At the r2SCAN level, hexagonal GeNi3Sb (P-6m2) shows a width of the hyperbolic range of photon energy of 0.00 eV, a chroma C* of 10, a lightness L* of 73, a redness a* of 5, a yellowness b* of 8 and a least plasma energy over polarisations of 3.85 eV. When GaLiN2Sr (monoclinic) is measured, the density is 4.914 g/cm³ (173 K, calculated from X-ray cell). At the r²SCAN+rVV10 level, monoclinic GaLiN2Sr (P21/c) shows a density of 4.94 g/cm³, an energy above competing phases of 12 meV/atom and a cohesive energy of 4.03 eV/atom. According to r2SCAN, LuMnB2 (Pnma) has a largest atomic moment of 2.40 μB and a size of the spin polarisation at Fermi level of 0.0 %. According to r2SCAN, AuGaP4 (C2221) has an energy of formation of -0.17 eV per atom. At the r2SCAN level, trigonal AuLi3N4 (P-3m1) shows a volume of 10.9 Å³ per atom. At the r2SCAN level, PaAu2Cd (Fm-3m) shows an energy of formation of -0.40 eV per atom. According to r²SCAN+rVV10, rhombohedral Br6Cs4Ge (R-3c) (spin-restricted) has a density of 4.07 g/cm³ and a cohesive energy of 3.13 eV/atom. According to PBEsol, CaF (P4/nmm) has a phonon-limited resistivity at 300 K along the best direction of 4.75 μΩ cm, a ratio of the highest to the lowest resistivity by direction of 61.95, a phonon-limited resistivity at 77 K by Ziman's formula of 0.99 μΩ cm, a rise of the phonon-limited resistivity with temperature at 300 K of 0.374 % per K, a Drude lifetime of the electrons at 300 K of 60.1 fs and a plasma energy in PBEsol of 3.39 eV.